Simulation summary

| Compound | Symmetry | System | Theory | Result |
|---|---|---|---|---|
| MoN2Ti | No. 164 | (10-10) face, 9.9 Å thick | PBE | average nearest-neighbour interatomic distance 2.088 Å; vertical distance between the film's topmost and bottommost nuclei 8.690 Å; minimum atomic pair distance r_min 1.974 Å |
| CaP2Pd2 | No. 139 | (100) face, 6.2 Å thick | PBEsol | average nearest-neighbour interatomic distance 2.427 Å; vertical distance between the film's topmost and bottommost nuclei 4.386 Å; minimum atomic pair distance r_min 2.176 Å |
| NiGe | Pmmn | (010) surface, 5.0 Å film | PBE | average nearest-neighbour interatomic distance 2.377 Å; vertical distance between the film's topmost and bottommost nuclei 3.286 Å; minimum atomic pair distance r_min 2.342 Å |
| WAs2 | C2/m | (100) surface, 8.0 Å film | PBE | average nearest-neighbour interatomic distance 2.581 Å; vertical distance between the film's topmost and bottommost nuclei 6.414 Å; minimum atomic pair distance r_min 2.529 Å |
| monoclinic Cr3Se4 | No. 12 | (001) face, 5.7 Å thick | PBE | average nearest-neighbour interatomic distance 2.336 Å; vertical distance between the film's topmost and bottommost nuclei 4.300 Å; minimum atomic pair distance r_min 2.262 Å |
| Cl2Ni3P2 | No. 12 | (010) face, 6.3 Å thick | PBE | average nearest-neighbour interatomic distance 2.193 Å; vertical distance between the film's topmost and bottommost nuclei 6.620 Å; minimum atomic pair distance r_min 2.150 Å |
| rock salt NSc | No. 225 | (110) face, 14.2 Å thick | PBEsol | average nearest-neighbour interatomic distance 2.158 Å; vertical distance between the film's topmost and bottommost nuclei 12.43 Å; minimum atomic pair distance r_min 2.094 Å |
| ordered W0.5Mo0.5Si2 | No. 12 | (100) face, 15.6 Å thick | LDA | average nearest-neighbour interatomic distance 2.549 Å; vertical distance between the film's topmost and bottommost nuclei 14.10 Å; minimum atomic pair distance r_min 2.496 Å |
| Mg3ZnO4 | P3m1 | (11-20) surface, 8.2 Å film | PBE | average nearest-neighbour interatomic distance 1.943 Å; vertical distance between the film's topmost and bottommost nuclei 6.594 Å; minimum atomic pair distance r_min 1.881 Å |
| bcc In | - | (111) face, 4.3 Å thick | PBEsol | average nearest-neighbour interatomic distance 3.229 Å; vertical distance between the film's topmost and bottommost nuclei 3.387 Å; minimum atomic pair distance r_min 3.181 Å |
| α-SeSn | - | nanosheet, 2-layer | rev-vdW-DF2 | average nearest-neighbour interatomic distance 2.746 Å; vertical height h between the lowest and highest atoms 8.733 Å; average spacing between neighboring layers 5.801 Å |
| Mo5W2 | - | (0001) surface slab, film thickness ~13 Å, {111}-oriented with respect to the parent cubic axes, Ta in place of the outermost Mo | PBEsol | average nearest-neighbour interatomic distance 2.629 Å; vertical height h between the lowest and highest atoms 11.46 Å; distance from a substituted site to the nearest host atom in the film 2.602 Å |
| C2SiTi | No. 186 | (10-10) face, 5.5 Å thick | PBE | average nearest-neighbour interatomic distance 1.862 Å; vertical distance between the film's topmost and bottommost nuclei 5.077 Å; minimum atomic pair distance r_min 1.810 Å |
| Ni2CuAl3 | Cmmm | (010) surface, 6.1 Å film | PBEsol | average nearest-neighbour interatomic distance 2.459 Å; vertical distance between the film's topmost and bottommost nuclei 4.360 Å; minimum atomic pair distance r_min 2.407 Å |
| PtSe4Sn | No. 15 | nanosheet, 1-layer-thick film | PBE+D3(BJ) | average nearest-neighbour interatomic distance 2.549 Å; vertical height h between the lowest and highest atoms 3.039 Å; lattice parameter a 6.487 Å; lattice parameter b 7.518 Å |
| CoNiSi4 | No. 141 | (110) face, 5.7 Å thick | PBE | average nearest-neighbour interatomic distance 2.316 Å; vertical distance between the film's topmost and bottommost nuclei 3.892 Å; minimum atomic pair distance r_min 2.288 Å |